Calculated properties

Calculations on PdIn3Sn (space group C2/m) with r²SCAN yield a density of states at the Fermi level of 0.40 per eV per atom.